Simulation summary

- P-4m2 Si$_3$Ge with 7.5×10²⁰ Cd atoms/cm³ occupying 6.25% of the Ge positions, ordered alloy, periodic array of neutral dopants, at the undoped r2SCAN lattice, no spin-orbit coupling: HSE06 on r2SCAN geometries (remark: not checked against measurements; its carriers are neither clearly free nor bound) shift of the conduction band edge on doping (aligned at the host's cores) 0.093 eV, spectral weight kept by the conduction band edge 95 %, share of the conduction band edge on Cd 2.7 %
- BAs (F-43m) with a substitutional cadmium concentration of 1.1×10²¹ cm⁻³ (3.12% of the boron sublattice), periodic array of neutral dopants, at the undoped r2SCAN lattice, no spin-orbit coupling: HSE06 on r2SCAN geometries (remark: not checked against measurements; its carriers are neither clearly free nor bound) shift of the conduction band edge on doping (aligned at the host's cores) 0.059 eV, spectral weight kept by the conduction band edge 94 %, share of the conduction band edge on Cd 1.9 %